{"formula": "NbMoSe₄", "sg": "P6̄m2, hexagonal", "case": "Ta at the Nb position (TaNb), on 1 of 4 sublattice sites", "xc": "rev-vdW-DF2", "lattice constant a [Å]": 3.377, "mean distance from the doped site to its 6 nearest neighbours [Å]": 2.586, "change in volume per atom [%]": 0.036}
{"formula": "Nb₄As₃P", "sg": "Cm, monoclinic", "case": "Se at the P position (SeP), on 1 of 6 sublattice sites", "xc": "r2SCAN meta-GGA", "lattice constant a [Å]": 12.19, "lattice constant b [Å]": 3.441, "lattice constant c [Å]": 6.854, "mean distance from the doped site to its 6 nearest neighbours [Å]": 2.617, "change in volume per atom [%]": 0.438}
{"formula": "ScAlGaN₃", "sg": "C2/c, monoclinic", "xc": "DFT (PBE)", "lattice constant a [Å]": 5.197, "lattice constant b [Å]": 9.259, "lattice constant c [Å]": 5.236, "density [g/cm³]": 5.093, "mean distance to the nearest neighbour [Å]": 2.083, "β of the conventional cell [°]": 108.1}
{"formula": "Al4NAs2Sb", "sg": "Pmm2", "xc": "r2SCAN meta-GGA", "lattice constant a [Å]": 3.871, "lattice constant b [Å]": 3.895, "lattice constant c [Å]": 10.70, "density [g/cm³]": 4.050, "mean distance to the nearest neighbour [Å]": 2.310, "mean distance from Sb to its 4 nearest neighbours [Å]": 2.583}